Sr2PtPd3 (No. 166), +0.8% biaxial strain in the (10-10) plane / r²SCAN / cell volume per atom: 20.3 Å³/atom